Simulation summary

tetragonal LaAgMgGa4 (P4/mmm, tetragonal) was studied in HSE12s, where its K_0 equals 61 GPa.

Within MACE-MPA-0 (machine-learned potential), FeRh2In (P4/mmm) is found to have a K_0 of 173 GPa.

cubic CsAlH4 (F-43m, cubic) was studied in PBEsol, where its K_0 equals 9 GPa.

hexagonal LaTeF (P-6m2, hexagonal) was studied in PET-MAD-S 1.6 (machine-learned potential), where its K_0 equals 73 GPa.

rhombohedral WNbS2Se2 (R3m, rhombohedral) was studied in rVV10, where its K_0 equals 53 GPa.

rhombohedral In2Ga3As4Sb (R3m, rhombohedral) was studied in PBEsol, where its K_0 equals 57 GPa.

cubic LiCa4Ga3N6 (Im-3m, cubic) was studied in HSE06, where its K_0 equals 66 GPa.

tetragonal BaCa2La (P4/mmm, tetragonal) was studied in PET-OMAD-S (machine-learned potential), where its K_0 equals 16 GPa.

Within MACE-MPA-0 (machine-learned potential), hexagonal Sc3CoAl3Sn2 (P-62m, hexagonal) is found to have a K_0 of 81 GPa.

La6Tl3In (Pmm2) was studied in PBEsol, where its K_0 equals 45 GPa.

Within PET-OMAD-S (machine-learned potential), trigonal CaBe2P2 (P-3m1, trigonal) is found to have a K_0 of 85 GPa.

Within PBEsol, trigonal BaZnSbH (P3m1, trigonal) is found to have a K_0 of 47 GPa.

Within HSE06, CdB2ZrS3O3 (P1) is found to have a K_0 of 35 GPa.

orthorhombic TaWV4 (Cmmm, orthorhombic) was studied in r²SCAN, where its K_0 equals 213 GPa.

Within HSE06, tetragonal SrCd4 (I4/mmm, tetragonal) is found to have a K_0 of 37 GPa.

orthorhombic Ca3YLu2Ni6 (Cmmm, orthorhombic) was studied in PET-OMat-S (machine-learned potential), where its K_0 equals 60 GPa.

tetragonal ScPd2Cu (P4/mmm, tetragonal) was studied in PET-OMat-S (machine-learned potential), where its K_0 equals 137 GPa.

rhombohedral Rb2AuBr (R-3m, rhombohedral) was studied in GAM, where its K_0 equals 12 GPa.

Within PBEsol, monoclinic Zn3PCl2I (Pm, monoclinic) is found to have a K_0 of 30 GPa.

tetragonal KNa4CuO2Se (P4/mmm, tetragonal) was studied in MACE-MPA-0+D3(BJ) (machine-learned potential), where its K_0 equals 30 GPa.

Within rVV10, WTiS3Te (P3m1) is found to have a K_0 of 51 GPa.

NdNi4Ag (F-43m) was studied in MACE-MPA-0 (machine-learned potential), where its K_0 equals 124 GPa.

Within HSE06, tetragonal Ti2N2O (I4/mmm, tetragonal) is found to have a K_0 of 190 GPa.

cubic KYRuH6 (F-43m, cubic) was studied in MACE-MPA-0 (machine-learned potential), where its K_0 equals 61 GPa.

orthorhombic K2Mg3SiP4 (C222, orthorhombic) was studied in PBEsol, where its K_0 equals 27 GPa.

Within PBEsol, orthorhombic MgPd2Ga (Cmcm, orthorhombic) is found to have a K_0 of 133 GPa.

Within MACE-MPA-0 (machine-learned potential), tetragonal HfRhCuSi2 (I-4m2, tetragonal) is found to have a K_0 of 170 GPa.

Within PET-OMat-S (machine-learned potential), tetragonal SrZrAg2 (P4/mmm, tetragonal) is found to have a K_0 of 53 GPa.

Within PET-OMat-S (machine-learned potential), rhombohedral Li4CdN2 (R-3m, rhombohedral) is found to have a K_0 of 62 GPa.

tetragonal Mg2GeSiN4 (I-4, tetragonal) was studied in PET-OMat-S (machine-learned potential), where its K_0 equals 155 GPa.

Within MACE-MPA-0 (machine-learned potential), cubic YNbAl4 (F-43m, cubic) is found to have a K_0 of 125 GPa.

tetragonal Cd4SSe2Te (P-4m2, tetragonal) was studied in Stillinger-Weber (force field), where its K_0 equals 51 GPa.